Computed values

Within PET-OMAD-S (machine-learned potential), IrAgCu3 (space group Cm) (+2.4% biaxial strain in the (001) plane) (remark: without LO-TO splitting) is found to have a highest-frequency Γ mode without LO–TO splitting of 242 cm^-1.
Within evGW0@r2SCAN, GaAl4NPAs3 (space group #8) is found to have a theoretical electronic band gap of 1.55 eV.
Within HSE03, CoAuSn4 (space group P4/mmm) is found to have a lowest zone-center optical phonon frequency (negative if imaginary) of 61.22 cm^-1.
PbCdSn2Se4 (space group P2/m) was studied in WC, where its formation energy from the elements equals -0.46 eV/atom.
Mg6S5Te (space group Cm) was studied in DFT (PBEsol), where its theoretical direct gap E_g,dir equals 1.679 eV.
Within r2SCAN+D3(BJ)-ATM, Zr4S5Se3 (space group Cm) is found to have a volume per atom of 24.0 A^3/atom.
Within PET-OMat-S (machine-learned potential), Ga3AlPBi3 (space group #38) (remark: without LO-TO splitting) is found to have a highest-frequency Γ mode without LO–TO splitting of 302 cm^-1.
Within DFT (PBEsol), SnIrSr (space group #129) is found to have a single-crystal elastic constant C33 of 75.66 GPa, a single-crystal elastic constant C44 of 23.32 GPa, an isotropically averaged Drude plasma energy of 3.191 eV, a free-carrier plasma energy in the ab plane of 3.258 eV, a Drude plasma energy ħω_p along the c axis of 3.052 eV and a (ρλ)_avg over directions of 21.00 10⁻¹⁶ Ω m².